First-principles data

We ran LDA on the rhombohedral Ca<sub>4</sub>N<sub>2</sub>ClI(11-20) surface [R-3m] (9.2 Å film) and found that its CBM depth below vacuum is 1.89 eV. We ran r²SCAN on the tetragonal Ti<sub>3</sub>Ir<sub>2</sub>Pd(1 1 0) surface [P4/mmm] (8.1 Å film) and found that its avg. NN distance r<sub>NN</sub> is 2.588 angstrom, its film thickness (nucleus to nucleus) is 6.913 angstrom and its minimum interatomic distance is 2.525 angstrom. We ran r2SCAN+SOC on the rhombohedral Y<sub>2</sub>Pt<sub>6</sub>P(10-11) surface [R-3m] (14.0 Å film) and found that its near-Fermi-level density of states (DOS, window half-width ≈ 0.2 eV) is 0.368 states/eV per atom. When the tetragonal Ti<sub>3</sub>TaRu<sub>2</sub>(1 1 0) surface [P4/mmm] (4.3 Å film) is calculated with HSE, the computed bandgap energy is 0.00 eV. When the rhombohedral CaHgBr<sub>2</sub>(11-20) surface [R-3m] (6.2 Å film) is calculated with GGA-PBEsol, the CBM depth below vacuum is 2.29 eV. When V<sub>Ag</sub><sup>0</sup> (site 3 of 3) in monoclinic Ag<sub>6</sub>Zn<sub>6</sub>Sn [C2/m] (26-atom cell) is calculated with r²SCAN, the near-Fermi-level density of states (DOS, window half-width ≈ 0.4 eV) is 0.264 states/eV per atom. We ran N12 on the tetragonal Sc<sub>5</sub>Rh<sub>4</sub>Sn(1 1 0) surface [P4/mmm] (8.9 Å film) and found that its electron work function is 3.53 eV. We ran GGA-PBEsol on the tetragonal MgIrZn<sub>2</sub>(1 0 0) surface [I4/mmm] (5.7 Å film) and found that its electron work function is 4.46 eV. We ran r²SCAN on Zn<sub>Cd</sub><sup>0</sup> (site 2 of 4) in trigonal MgCd<sub>4</sub>Zn<sub>3</sub>O<sub>8</sub> [P3m1] (48-atom cell) and found that its average nearest-neighbor outward relaxation at the defect site is -0.194 angstrom and its maximum change in position of a host atom is 0.225 angstrom. We ran PET-OMat-S (machine-learned potential) on Ge<sub>C</sub> in monoclinic Hf<sub>4</sub>SiC<sub>2</sub> [P2<sub>1</sub>/m] (1 in 8) and found that its ΔE<sub>sub</sub> is 2.43 eV. We ran r²SCAN on orthorhombic Fe<sub>2</sub>Co<sub>5</sub>Ge [Pbam] and found that its a is 4.869 angstrom, its lattice parameter b is 9.568 angstrom and its unit-cell parameter c is 3.909 angstrom. When HfZr2ZnO [Cmc21] is calculated with r²SCAN, the volume per atom is 16.7 Å³/atom.